Simulation summary

compound & symmetry & method & remark & result \\
\hline
Bi₂HgO₄ & P1̄ & r2SCAN+rVV10 & - & energy above competing phases 34 meV/atom \\
HgBe₇Te₈ & P4̄2m & DFT-r2SCAN & - & energy above competing phases 30 meV/atom \\
BeSiN2 & Pca21 & DFT-r2SCAN & - & energy above competing phases 40 meV/atom \\
Ti₅Os₂O₂ & I4/mmm & DFT-r2SCAN & - & energy above competing phases 27 meV/atom; states at Fermi level 0.16 per eV per atom \\
HgGaS₂Cl & Pmn2₁ & r2SCAN+rVV10 & - & energy above competing phases 28 meV/atom \\
Zn₅Al₁₈O₃₂ & P4̄2m & DFT-HSE06 & - & energy above competing phases 29 meV/atom \\
LiMg4RhF12 & I41md & DFT-r2SCAN & - & energy above competing phases 33 meV/atom \\
Nb6AlBi & P4/mmm & DFT-PBEsol & - & energy above competing phases 61 meV/atom; states at Fermi level 0.87 per eV per atom \\
BaLaZr₃Os₂SnS & P4/nmm & DFT-r2SCAN & - & energy above competing phases 16 meV/atom; cohesive energy 6.09 eV/atom; states at Fermi level 0.37 per eV per atom \\
Ag3NbS4 & P-43n & r2SCAN+rVV10 & - & energy above competing phases 92 meV/atom \\
NaHf5Zr4Al6C12Bi2 & P-3m1 & DFT-r2SCAN & with spin-orbit coupling & energy above competing phases 41 meV/atom \\
RbIr₄Al₃Sb & P4/nmm & r2SCAN+rVV10 & with spin-orbit coupling & energy above competing phases 33 meV/atom \\